transition-state theory on r2SCAN+rVV10 gives the reaction O-H* + AlMe3 → O-AlMe2* + CH4 (AlMe3 = trimethylaluminium) at a full inhibitor layer of bis(dimethylamino)dimethylsilane (bound by SiMe2(NMe2)2 + H* → SiC4H12N* + C2H7N; 2.1 per nm²) on amorphous SiO2 with 4.1 OH/nm² (1.45 nm² cell, gas at 10 Pa) (remark: not checked against measurements; one patch of a glass that a learned potential made; the slab has a lower form; with estimated vibrations) an Arrhenius activation energy for reaction from the adsorbed state (250 °C) of 1.28 eV, a log10 of the first-order pre-exponential factor for reaction of the adsorbed species in s⁻¹ at 250 °C of 13.1, a log k (base 10, k in s⁻¹) for the surface reaction from the adsorbed state at 250 °C of 0.8, a log10 of the rate constant of the reverse reaction in s⁻¹ at 250 °C of -4.9 and a log10 of the reaction probability at 250 °C of -6.0.
r²SCAN predicts that the 13 non-hydroxyl O atoms (those within 4 Å of the defect) at interstitial H (charge +1; as a hydroxyl; nearest metals Zn at 2.4 Å, Ga at 2.5 Å, Ga at 2.5 Å, In at 2.6 Å and In at 3.0 Å) in a-InGaZnO4 at a low density of 5.53 g/cm³ (remark: not checked against measurements; a learned potential made the glass; without the cell's charged background, about 0.2 eV higher per unit of positive charge) has a mean O 1s binding energy shift in the initial-state approximation, relative to the same atoms without the defect of 0.11 eV.